We ran vdW-DF3-opt2 on Hf$_{4}$SiC$_{2}$ [Cmcm, no. 63] and found that its heat of formation is -0.88 eV/atom.
When a (10-10)-oriented Sn$_{2}$Pd$_{4}$YMg surface [R-3m, no. 166] (5.3 Å thick) is calculated with hybrid DFT (HSE06), the density of states within about 0.2 eV of the Fermi energy is 0.381 states/eV per atom.